{"formula": "thermal ALD of Ru on Ru(0001) using RuCl4 and HCHO", "case": "doses: 10 Pa for 2 s then 100 Pa for 10 s, with 5 s purges", "xc": "a mean-field microkinetic model on optB88-vdW//rev-vdW-DF2 (worse than guessing on published processes)", "remark": "this model missed its lab check; unlimited, CVD-like growth from an endless supply of gas", "net per-cycle Ru growth at 300 °C [atoms/nm²]": 2.8}
{"formula": "InGaZnO4", "sg": "P2/m", "case": "vacancy of O next to a vacancy of Zn, with its cations ordered, on the O site with 2 Ga + 2 Zn neighbours at a mean 1.99 Å, net spin 0 μB at charge +2 and 1 μB at charge +1, in a metastable form at charge +2", "xc": "HISS", "remark": "may be a broken-symmetry spin state; one charge is never the lowest (negative U)", "mass-weighted displacement ΔQ between charge states +2 and +1 [amu^½ Å]": 5.82, "maximum displacement of any atom between the q = +2 and q = +1 geometries [Å]": 0.30}
{"formula": "reaction of H2SO4 with Si(OH)2F–OSi(OH)3 (model compound for SiO2) that cleaves the Si–O linkage in aqueous solution", "case": "3 extra explicit H2O, [preassociated etchant] = 1 M, associative mechanism", "xc": "PBE0-D3(BJ)/SMD//B3LYP-D4", "remark": "this method missed its lab check", "maximum Gibbs energy rise from the reactants or any minimum to a later transition state at 25 °C [kJ/mol]": 71.5, "decadic logarithm of the Eyring–Polanyi rate per bond in s⁻¹ at 25 °C with the pre-formed etchant complex at 1 mol dm⁻³": 0.3}
{"formula": "amorphous In-Ga-Zn oxide (In:Ga:Zn = 1:3:2)", "case": "O atom (neighbours Ga at 1.85 Å (which has 4 O), Ga at 1.96 Å (5 O), In at 2.17 Å (4 O); 3.23 Å from the defect) at an O vacancy (charge +1; the missing O was bonded to 2 In and 2 Zn; nearest metals In at 2.0 Å, Zn at 2.1 Å, Zn at 2.3 Å, In at 2.8 Å and Zn at 3.2 Å)", "xc": "HSE06 on r2SCAN geometries", "remark": "not checked against measurements; a learned potential made the glass; this form is never the stable one in HSE06", "¹⁷O isotropic hyperfine coupling constant [MHz]": -64.5, "¹⁷O hyperfine tensor eigenvalue closest to zero [MHz]": -48.0, "intermediate-magnitude principal component of the oxygen-17 hyperfine interaction [MHz]": -48.1, "largest-magnitude principal value of the ¹⁷O hyperfine tensor [MHz]": -97.6}
{"formula": "unsupported 8-cation-layer (001) slab cleaved from ferroelectric o-Hf0.5Zr0.5O2 (Pca21)", "case": "clean slab, c as the polar axis, Hf layers alternating with Zr layers, sides named by the initial, as-cut polarization", "xc": "r2SCAN+rVV10", "remark": "not checked against measurements; the film left that phase as it relaxed, and what it became depends on the search", "cation-plane spacing d(1–2), numbered inwards from the face at the positive end of the polarisation [Å]": 2.724, "cation-plane spacing d(2–3), numbered inwards from the face at the positive end of the polarisation [Å]": 2.631, "cation-plane spacing d(3–4), numbered inwards from the face at the positive end of the polarisation [Å]": 2.645, "cation-plane spacing d(4–5), numbered inwards from the face at the positive end of the polarisation [Å]": 2.641, "cation-plane spacing d(5–6), numbered inwards from the face at the positive end of the polarisation [Å]": 2.646, "cation-plane spacing d(6–7), numbered inwards from the face at the positive end of the polarisation [Å]": 2.632}
{"formula": "dissociative electron capture by BH2(NCO) in the gas phase giving BH2 + NCO⁻", "xc": "B2GP-PLYP-D3(BJ)//ωB97X-D3(BJ)", "remark": "not checked against measurements", "thermodynamic threshold energy at 0 K [eV]": 2.36}
{"formula": "perovskite modification of SrSnO3", "case": "(001) film, 0% biaxial epitaxial strain, Pnma", "xc": "HSE06 on r2SCAN+rVV10 geometries", "remark": "not checked against measurements", "theoretical E_gap [eV]": 3.63}
{"formula": "α-aluminum oxide", "case": "Nb_Al, charge state -1, 3 unpaired electrons, free-carrier scattering neglected, defect concentration 1 × 10²⁰ cm⁻³, directionally averaged", "xc": "r2SCAN + T-matrix and Boltzmann transport", "remark": "this method missed its lab check on dopants that give free carriers; the defect's scattering is probably a little low; leaves out scattering by the defect's spin or reorientation", "κph at 300 K for a 20 nm phonon-boundary scattering length [W/m-K]": 10.6, "κph at 300 K for a 100 nm phonon-boundary scattering length [W/m-K]": 16.2, "κph at 300 K for a 1000 nm phonon-boundary scattering length [W/m-K]": 23.3}
{"formula": "amorphous In-Zn oxide (In:Zn = 1:5)", "case": "O atom (bonded to 2 In and 1 Zn; 3.04 Å from the defect) at an O vacancy (charge +2; the missing O was bonded to 3 In and 2 Zn; nearest metals In at 2.5 Å, In at 2.5 Å, Zn at 2.5 Å, In at 2.6 Å and Zn at 2.7 Å)", "xc": "HSE06 on r2SCAN geometries", "remark": "such values missed their lab check; a learned potential made the glass", "nuclear quadrupole coupling constant C_Q of ¹⁷O [MHz]": 5.42}
{"formula": "non-crystalline In–Ga–Zn oxide with [In]:[Ga]:[Zn] = 5:1:6", "case": "O atom (bonded to 4 In at 2.13 to 2.56 Å), pristine structure from quench run 1", "xc": "r2SCAN with semicore states", "remark": "such values missed their lab check; a learned potential made the glass", "nuclear quadrupole coupling constant C_Q of ¹⁷O [MHz]": 4.19}
{"formula": "dissociation of an isolated PbH2 molecule into PbH and H⁻ upon capture of a free electron", "xc": "ωB97M-V//ωB97X-D3(BJ)", "remark": "not checked against measurements", "thermodynamic threshold energy at 0 K [eV]": 1.41}
{"formula": "MnP-type PdSi", "sg": "Pnma", "xc": "RPBE", "remark": "not checked against measurements", "dimensionless electron–phonon coupling λel-ph": 0.376, "transport electron-phonon coupling constant λtr along a": 0.418, "b-axis transport EPC constant": 0.465, "transport electron-phonon coupling strength λtr for current along c": 0.368, "ω_log [meV]": 15.3}
{"formula": "bare Pt(111)", "case": "surface Pt atom (bonded to H and 9 Pt; level with the adsorbate-free surface's top heavy atom; one of 3 alike) beside the adsorbed product of the step RuCp2 → C10H9Ru* + H* (RuCp2 dissociates at a C-H bond of a ring), coverage 0.94 per nm²", "xc": "r2SCAN ΔSCF on r2SCAN+rVV10 geometries", "remark": "its lab check passed, but had no case like this; the program warned about the relaxation's electronic state; the product may have lower forms", "platinum 4f7/2 electron binding energy below the Fermi level after calibration against a single experimental peak [eV]": 70.89, "platinum 4f7/2 core-electron binding energy shift (ΔCEBE) from the same level in the substrate [eV]": -0.18, "Pt 4f7/2 initial-state shift vs. the substrate line [eV]": -0.40, "final-state relaxation term in BE(Pt 4f7/2) − BE(substrate Pt 4f7/2) [eV]": 0.22}
{"formula": "elementary step CH3N(C)CHC* + * → CH3NC* + CHC* on Ni(111)", "xc": "rev-vdW-DF2", "breaking C-N bond distance at the TS [Å]": 2.05, "magnitude of the TS imaginary frequency with the slab atoms held fixed [cm⁻¹]": 388, "net Bader charge of the adsorbate at the transition state [e]": -0.81, "E_ZPE(TS) − E_ZPE(IS) [eV]": -0.12}
{"formula": "amorphous SiO2 with 4.1 OH per nm²", "case": "reaction [C7H18NO2Si]* + Ru(tmm)(CO)3 → [C7H18NO2Si]Ru(tmm)(CO)2* + CO (Ru(tmm)(CO)3 = tricarbonyl(trimethylenemethane)ruthenium) at a full inhibitor layer of (3-aminopropyl)triethoxysilane (bound by APTES + H* → SiC7H18NO2* + C2H6O; 1.4 per nm²), 1.45 nm² cell, gas at 10 Pa", "xc": "transition-state theory on HSE06-D3(BJ)//r2SCAN+rVV10", "remark": "not checked against measurements; an unconfirmed saddle; one patch of a glass that a learned potential made; other bonds change too; the slab has a lower form; with estimated vibrations", "Arrhenius activation energy of the reaction from the adsorbed state at 250 °C [eV]": 1.67, "log10 of the surface reaction rate constant relative to the adsorbed state, k in s⁻¹, T = 250 °C": -4.2, "log10 of the rate constant of the reverse reaction in s⁻¹ at 250 °C": 4.2, "log10 of the reactive sticking probability at 250 °C": -16.7}
{"formula": "pseudomorphic Al0.25Ga0.75N/GaN(0001)", "case": "Al atom (bonded to 4 N at 1.90 Å; 1.0 Å into the Al0.25Ga0.75N from the interface at the N face (000-1) of GaN) in a stack", "xc": "HSE06 ΔSCF", "remark": "atoms' shifts narrowly missed their lab check; one small model of the interface; the alloy is an ordered stand-in; the frozen core made Al's shifts 12% off in test molecules", "Al 2p core-electron binding energy shift (ΔCEBE), with the Al0.25Ga0.75N interior average set to zero [eV]": -0.02}
{"formula": "one Ga atom on free-standing graphene with a divacancy", "xc": "r2SCAN+rVV10", "remark": "not checked against measurements; leaving the opening costs more", "barrier to cross the sheet from its most stable binding site [eV]": 3.00}
{"formula": "intermediate complex in the ligand exchange WF6 + AlCl3 → WClF5 + AlCl2F in the gas phase", "case": "total spin 0, having both the existing and the new bonds", "xc": "PBE0-D3(BJ)//ωB97X-D3(BJ)", "remark": "not checked against measurements", "ΔH(298 K) relative to separated reactants [kJ/mol]": -21.9}
{"formula": "H2S on β-Si3N4(10-10) with surface coverages of 4.5 NH2/nm² and 4.5 NH/nm²", "case": "intact molecule, surface coverage 0.76 nm^-2", "xc": "rev-vdW-DF2//r2SCAN+rVV10", "remark": "not checked against measurements", "adsorption energy E_ads (negative = exothermic) [eV]": -0.44}
{"formula": "polar orthorhombic (Pca21) HfO2 with La on 6.25% of the cation sites and Ta on 6.25% of the cation sites", "case": "fully relaxed (zero stress), one Hf28La2Ta2O64 SQS realization, single ferroelectric domain, Voigt axes 1 ∥ long lattice vector and 3 ∥ P counted from fluorite", "xc": "r2SCAN", "remark": "not checked against measurements", "elastic stiffness C11 [GPa]": 342, "elastic stiffness C22 [GPa]": 396, "elastic stiffness C33 [GPa]": 382, "elastic stiffness C23 [GPa]": 132, "elastic stiffness C13 [GPa]": 102, "elastic stiffness C12 [GPa]": 136}
{"formula": "polar orthorhombic (Pca21) ZrO2 with Ga on 3.12% of the cation sites and Ta on 3.12% of the cation sites", "case": "stress-free, one quasi-random Zr30GaTaO64 cell", "xc": "LDA", "remark": "not checked against measurements", "Hill-averaged bulk modulus [GPa]": 217, "shear modulus G (VRH) [GPa]": 106}
{"formula": "Ti(NMe2)4 adsorbed on Mo(110), with half a layer of O in threefold hollows (2×1)", "case": "coverage 0.89 per nm², intact", "xc": "r2SCAN+rVV10", "remark": "at best metastable, as a reacted form is lower in r2SCAN+rVV10", "surface distortion energy [eV]": 0.62, "adsorbate deformation energy [eV]": 2.68, "interaction energy of the deformed adsorbate and surface [eV]": -5.52, "change in nonlocal dispersion energy on adsorption [eV]": -1.32}
{"formula": "clean (111) surface of copper", "case": "surface Cu atom (bonded to 9 Cu, and to 2 C of the adsorbate; 0.2 Å above the adsorbate-free surface's top heavy atom) beside intact adsorbed C2H4, adsorbed at a surface density of 1.14 × 10¹⁴ per cm²", "xc": "r2SCAN+rVV10", "length of the shortest copper–copper bond [Å]": 2.54, "d_max(Cu–Cu) [Å]": 2.62, "length of the Cu-C bond to the adsorbed species [Å]": 2.19}
{"formula": "interstitial O in amorphous In-Ga-O with an In/Ga atomic ratio of 3/1", "case": "Fermi energy at the conduction band edge, ½O2 reference, site relaxing to an O–O peroxide dimer in the 0 charge state, with Ga at 1.95 Å and In at 2.22 Å on one end, Ga at 1.93 Å and In at 2.33 Å on the other", "xc": "DD-PBE0", "remark": "a learned potential made the glass; not checked against measurements, and a related check on crystals missed; one site in one model", "E_f (q = 0) [eV]": 1.08, "E_f (q = -2) [eV]": -0.50}